Computed values

DFT-PBEsol gives the band of the Si-N stretch of NH2 bonded to Si (3 modes per cell) at the reacting site before the step N-H* + SiPh(OMe)3 → N-SiPh(OMe)2* + MeOH on β-Si$_{3}$N$_{4}$(0001) (NH$_{2}$: 6.0 nm⁻², NH: 6.0 nm⁻²) (1.5 nm² cell) (remark: not checked against measurements; rough, from few k-points) an infrared band strength per cell, summed over the two in-plane axes of 320 km/mol.

DFT-r2SCAN predicts that an O atom (bonded to 2 In and 1 Ga; 3.52 Å from the defect) at interstitial H (charge -1; as a hydroxyl; nearest metals In at 2.5 Å, In at 2.7 Å, In at 2.8 Å, Ga at 2.8 Å and Ga at 2.9 Å) in a-In–Ga–Zn–O with cation ratio In:Ga:Zn = 10:1:1 (remark: not checked against measurements; a learned potential made the glass; it may ionize in a larger cell; metals trap two of the electrons, and in HSE06 such forms are almost never as stable as charge +1; without the cell's charged background, about 0.2 eV higher per unit of positive charge; with the core hole its sign may differ) has an O 1s binding energy shift without final-state effects, relative to the O average in the defect-free film of -0.68 eV and a defect-induced initial-state shift in the O 1s binding energy of the same atom of -0.36 eV.